Formula; Symmetry; Theory; Result
CuRhTa2; #123; PET-OMat-S (machine-learned potential); "elastic stiffness constant C44 100.8 GPa; νH 0.366; vL (polycrystal) 4.329 km/s; S-wave velocity of the polycrystalline material 1.991 km/s; elastic-constant Debye temperature TD 267.8 K"
Cs2SeI4; #139; PET-MAD-S 1.6 (machine-learned potential); "elastic stiffness constant C44 5.98 GPa; νH 0.247; vL (polycrystal) 1.898 km/s; S-wave velocity of the polycrystalline material 1.101 km/s; elastic-constant Debye temperature TD 97.60 K"
SrErIr4; F-43m; r2SCAN; "elastic stiffness constant C44 73.90 GPa; highest spin magnetic moment among all atomic sites 2.911 μB; νH 0.348; vL (polycrystal) 4.190 km/s; S-wave velocity of the polycrystalline material 2.023 km/s; elastic-constant Debye temperature TD 257.1 K"
BSeF; #160; PET-MAD-S 1.6+D3(BJ) (machine-learned potential); "elastic stiffness constant C44 7.04 GPa; νH 0.202"
Zn2HgS2Te; #156; PBEsol; "elastic stiffness constant C44 19.50 GPa; νH 0.337; vL (polycrystal) 3.849 km/s; S-wave velocity of the polycrystalline material 1.910 km/s; elastic-constant Debye temperature TD 221.0 K"
InLa2CaN; #123; PET-OMat-S (machine-learned potential); "elastic stiffness constant C44 45.95 GPa; νH 0.217; vL (polycrystal) 4.488 km/s; S-wave velocity of the polycrystalline material 2.700 km/s; elastic-constant Debye temperature TD 299.0 K"
VHf2C2; #166; PET-OMat-S (machine-learned potential); "elastic stiffness constant C44 34.74 GPa; νH 0.315; vL (polycrystal) 5.084 km/s; S-wave velocity of the polycrystalline material 2.640 km/s; elastic-constant Debye temperature TD 371.5 K"
Cd2Mg2CsP3; #99; PET-OMat-S (machine-learned potential); "elastic stiffness constant C44 9.00 GPa; νH 0.256; vL (polycrystal) 3.650 km/s; S-wave velocity of the polycrystalline material 2.092 km/s; elastic-constant Debye temperature TD 233.0 K"
RhAgCaH6; #216; PBEsol; "elastic stiffness constant C44 36.03 GPa; νH 0.283; vL (polycrystal) 4.571 km/s; S-wave velocity of the polycrystalline material 2.512 km/s; elastic-constant Debye temperature TD 398.7 K"
InZnMo4C2; #187; PET-MAD-S 1.6 (machine-learned potential); "elastic stiffness constant C44 88.84 GPa; νH 0.293; vL (polycrystal) 5.673 km/s; S-wave velocity of the polycrystalline material 3.072 km/s; elastic-constant Debye temperature TD 422.8 K"
Li2NaAsBr6; #148; PET-OMat-S (machine-learned potential); "elastic stiffness constant C44 4.32 GPa; νH 0.269; vL (polycrystal) 2.567 km/s; S-wave velocity of the polycrystalline material 1.444 km/s; elastic-constant Debye temperature TD 157.1 K"
HgZn2Mg3S6; #156; PET-OMat-S (machine-learned potential); "elastic stiffness constant C44 18.38 GPa; νH 0.340; vL (polycrystal) 4.852 km/s; S-wave velocity of the polycrystalline material 2.392 km/s; elastic-constant Debye temperature TD 282.2 K"
SnCdLi2S4; #121; PET-OMAD-S (machine-learned potential); "elastic stiffness constant C44 19.30 GPa; νH 0.324; vL (polycrystal) 4.173 km/s; S-wave velocity of the polycrystalline material 2.131 km/s; elastic-constant Debye temperature TD 252.9 K"
RhPdZnGe; P4mm; PBEsol; "elastic stiffness constant C44 41.15 GPa; intraband plasma frequency ωp (isotropic average) 4.520 eV; in-plane Drude plasma frequency 4.939 eV; Drude plasma frequency for light polarized along c 3.537 eV; orientationally averaged ρλ figure of merit 12.36 10⁻¹⁶ Ω m²; ab-plane ρ × λ 10.49 10⁻¹⁶ Ω m²"
CaSr2S3; #164; PET-OMAD-S (machine-learned potential); "elastic stiffness constant C44 42.96 GPa; νH 0.242; vL (polycrystal) 5.406 km/s; S-wave velocity of the polycrystalline material 3.153 km/s; elastic-constant Debye temperature TD 355.5 K"
Au2AgSb2Sn; #115; PET-OMat-S (machine-learned potential); "elastic stiffness constant C44 3.07 GPa; νH 0.465; vL (polycrystal) 2.797 km/s; S-wave velocity of the polycrystalline material 0.712 km/s; elastic-constant Debye temperature TD 82.92 K"
Ni5Re; #189; PET-OMat-S (machine-learned potential); "elastic stiffness constant C44 66.32 GPa; νH 0.330; vL (polycrystal) 5.509 km/s; S-wave velocity of the polycrystalline material 2.777 km/s; elastic-constant Debye temperature TD 412.1 K"
LaNiCu2; R-3m; SevenNet-0 (machine-learned potential); "elastic stiffness constant C44 20.30 GPa; νH 0.361; vL (polycrystal) 4.061 km/s; S-wave velocity of the polycrystalline material 1.893 km/s; elastic-constant Debye temperature TD 241.4 K"
Sn2Se3Te; #156; HSE06+D3(BJ); "elastic stiffness constant C44 12.98 GPa; νH 0.273"
Al2BeSe4; #82; PBEsol; "elastic stiffness constant C44 40.49 GPa; highest Γ-point phonon frequency of the simulation cell 505.8 cm^-1; νH 0.240; vL (polycrystal) 4.687 km/s; S-wave velocity of the polycrystalline material 2.741 km/s; elastic-constant Debye temperature TD 323.8 K"
In2AlPSb2; I-4m2; PET-OMAD-S (machine-learned potential); "elastic stiffness constant C44 32.34 GPa; νH 0.290; Vickers hardness HV from an empirical formula 3.723 GPa; vL (polycrystal) 4.090 km/s; S-wave velocity of the polycrystalline material 2.223 km/s; elastic-constant Debye temperature TD 239.1 K"
Al2RhTi; #187; PET-OMAD-S (machine-learned potential); "elastic stiffness constant C44 97.80 GPa; νH 0.248; vL (polycrystal) 6.267 km/s; S-wave velocity of the polycrystalline material 3.628 km/s; elastic-constant Debye temperature TD 487.1 K"
CdBe4Te5; #119; PET-OMAD-S (machine-learned potential); "elastic stiffness constant C44 37.80 GPa; νH 0.265; vL (polycrystal) 4.207 km/s; S-wave velocity of the polycrystalline material 2.381 km/s; elastic-constant Debye temperature TD 272.3 K"
Cd4MgTe5; #82; PET-OMat-S (machine-learned potential); "elastic stiffness constant C44 17.82 GPa; highest Γ-point phonon frequency of the simulation cell 231.7 cm^-1; νH 0.339; vL (polycrystal) 3.165 km/s; S-wave velocity of the polycrystalline material 1.561 km/s; elastic-constant Debye temperature TD 158.1 K"